| Crystal | Case | Functional | Remark | Result |
|---|---|---|---|---|
| reaction Mo(PhMe)* → Mo(cyclo[C(CH2)CHCHCHCHCH])* + H* on Mo(110) | - | r²SCAN+rVV10//rev-vdW-DF2 | the same calculation in rev-vdW-DF2 missed its lab check | activation barrier from the adsorbed reactant 0.47 eV |
| the reaction SiCl2* → SiCl* + Cl* on Si/Ti-terminated C54-TiSi2(131) (axes a < b < c) | - | rev-vdW-DF2 | this method missed its lab check | activation barrier from the adsorbed reactant 0.01 eV; energy of the transition state relative to the gas-phase reactant -3.41 eV |
| *CH3CH2CH3 → *CH3CH2CH2 + *H on the Al/Ni-terminated NiAl(110) facet | - | rev-vdW-DF2 | this method missed its lab check | activation barrier from the adsorbed reactant 1.34 eV; energy of the transition state relative to the gas-phase reactant 1.06 eV |
| reaction cyclo[CH(SiH)CHCHCHCH]* → cyclo[CH(Si)CHCHCHCH]* + H* on Si-terminated NbSi2(10-12) | - | RPBE//rev-vdW-DF2 | - | activation barrier from the adsorbed reactant 0.02 eV |
| elementary step CH2CC(O)CHCCC* + * → CHCC(O)CHCCC* + H* on Ir(211) | - | RPBE//rev-vdW-DF2 | - | activation barrier from the adsorbed reactant 0.88 eV |
| reaction Rh(cyclo[CH2CHCHCHCHCH])(EtCp)* → Rh(EtCp)* + cyclo[CH2CHCHCHCHCH]* on Rh(111) | - | r²SCAN+rVV10//rev-vdW-DF2 | the same calculation in rev-vdW-DF2 missed its lab check; an earlier saddle may be higher; the slab's lower magnetic state isn't used | activation barrier from the adsorbed reactant 0.67 eV |
| reaction Ru(EtCp)(dmpd)* → Ru(EtCp)* + dmpd* on Ru(10-15) | dmpd: 2,4-dimethylpentadienyl | RPBE//rev-vdW-DF2 | the barrier may be far too high, as the path may not begin at the reactant's lowest pose | activation barrier from the adsorbed reactant 0.77 eV; energy of the transition state relative to the gas-phase reactant -0.77 eV |
| the reaction CH3C(CH2)CH2* → CH3C(CH)CH2* + H* on Si-terminated Mo3Si(110) | - | r²SCAN+rVV10//rev-vdW-DF2 | the same calculation in rev-vdW-DF2 missed its lab check | activation barrier from the adsorbed reactant 0.91 eV |
| the reaction SiI3* → SiI2* + I* on Si-terminated CoSi2(111) | - | rev-vdW-DF2 | this method missed its lab check | activation barrier from the adsorbed reactant 0.04 eV |
| dissociation of adsorbed Co(CH3C(O)CHC(CH2)O) into Co* and CH3C(O)CHC(CH2)O* on Co(0001) | - | optB88-vdW//rev-vdW-DF2 | the same calculation in rev-vdW-DF2 missed its lab check | activation barrier from the adsorbed reactant 0.62 eV |
| TiNI3* → TiI3* + N* on TiN(100) (N/Ti-terminated) | - | rev-vdW-DF2 | this method missed its lab check | activation barrier from the adsorbed reactant 2.98 eV |
| cleavage of hydrogen from surface-bound CHC, with C2 and H both staying adsorbed, on tetragonal MoSi2(112) terminated by silicon | - | optB88-vdW//rev-vdW-DF2 | the same calculation in rev-vdW-DF2 missed its lab check | activation barrier from the adsorbed reactant 2.03 eV |
| ring-opening step cyclo[CCHCHCHCH]* → CHCHCHCHC* on Al/Rh-terminated RhAl(110) | - | rev-vdW-DF2 | this method missed its lab check; the saddle has no imaginary mode on a rigid slab | activation barrier from the adsorbed reactant 1.11 eV |
| CCHC(CHC)CHC* dissociation into CCHCCHC* and CHC* on Ni(111) | - | RPBE//rev-vdW-DF2 | - | activation barrier from the adsorbed reactant 1.29 eV |
| CH2N* dissociation to HCN* and H* on NiSi(010) with mixed Ni/Si termination (indexed with b < a < c) | - | rev-vdW-DF2 | this method missed its lab check | activation barrier from the adsorbed reactant 1.05 eV |
| reaction Al(CH3CH(CH2)CH3)3F* → Al(CH3CH(CH2)CH3)2F* + CH3CH(CH2)CH3* on Al-terminated γ-TiAl(110) | - | optB88-vdW//rev-vdW-DF2 | the same calculation in rev-vdW-DF2 missed its lab check | activation barrier from the adsorbed reactant 0.74 eV |
| splitting of chemisorbed SiHI3 into adsorbed SiI3 and a hydrogen adatom on Si-terminated NiSi2(111) | - | r²SCAN+rVV10//rev-vdW-DF2 | the same calculation in rev-vdW-DF2 missed its lab check | activation barrier from the adsorbed reactant 0.59 eV; energy of the transition state relative to the gas-phase reactant -0.10 eV |
| reaction AlCpCl2* → AlCl2* + (Cp)* on Al/Ir-terminated IrAl(110) | - | rev-vdW-DF2 | this method missed its lab check | activation barrier from the adsorbed reactant 0.90 eV; energy of the transition state relative to the gas-phase reactant -2.24 eV |
| reaction Al(EtCp)Cl2* → AlCl2* + (EtCp)* on Al/Co-terminated CoAl(110) | - | optB88-vdW//rev-vdW-DF2 | the same calculation in rev-vdW-DF2 missed its lab check; the program warned about an electronic state | activation barrier from the adsorbed reactant 0.55 eV; energy of the transition state relative to the gas-phase reactant -2.51 eV |
| reaction TaH* → Ta* + H* on N-terminated ε-TaN(10-11) | - | optB88-vdW//rev-vdW-DF2 | the same calculation in rev-vdW-DF2 missed its lab check | activation barrier from the adsorbed reactant 0.67 eV |
| W(C6H6)2(a) → W(C6H6)(a) + C6H6(a) at the Si-terminated WSi2(112) surface, tetragonal polymorph | - | RPBE//rev-vdW-DF2 | the path may rise further; the barrier may be far too high, as the path may not begin at the reactant's lowest pose; only an estimate, as no saddle converged | activation barrier from the adsorbed reactant 1.78 eV; energy of the transition state relative to the gas-phase reactant 1.84 eV |
| cyclo[CH2CHCHCHCH2CHCHCH]* → cyclo[CH2CHCHCHCHCHCHCH]* + H* on Al-terminated θ-CuAl2(001) | - | r²SCAN+rVV10//rev-vdW-DF2 | the same calculation in rev-vdW-DF2 missed its lab check | activation barrier from the adsorbed reactant 1.19 eV |
| the reaction SiC* → C* + Si* on Al/Sc-terminated Al3Sc(111) | - | rev-vdW-DF2 | this method missed its lab check | activation barrier from the adsorbed reactant 0.57 eV |
| IrF6(ads) → IrF5(ads) + F(ads) on Si-terminated IrSi(011) (axes b < a < c) | - | optB88-vdW//rev-vdW-DF2 | the same calculation in rev-vdW-DF2 missed its lab check; it probably has a faster way to split; the saddle is mainly another motion than the bond's breaking | activation barrier from the adsorbed reactant 0.15 eV; energy of the transition state relative to the gas-phase reactant -4.45 eV |
| reaction Ni(iPr-amd)* → Ni* + iPr-amd* on Ni-terminated δ-Ni2Si(100) (axes b < a < c) | iPr-amd: N,N'-diisopropylacetamidinate | optB88-vdW//rev-vdW-DF2 | the same calculation in rev-vdW-DF2 missed its lab check | activation barrier from the adsorbed reactant 0.52 eV |
| the reaction star-C4* → CCC* + C* on Al-terminated Al3Ta(110) | star-C4: three bare carbon atoms around a fourth | r²SCAN+rVV10//rev-vdW-DF2 | the same calculation in rev-vdW-DF2 missed its lab check | activation barrier from the adsorbed reactant 1.17 eV |
| the reaction SiH3N(CH3)2* → SiH2N(CH3)2* + H* on Si-terminated ZrSi2(021) (axes c < a < b) | - | optB88-vdW//rev-vdW-DF2 | the same calculation in rev-vdW-DF2 missed its lab check; DFT didn't follow the whole path | activation barrier from the adsorbed reactant 0.22 eV; energy of the transition state relative to the gas-phase reactant -0.80 eV |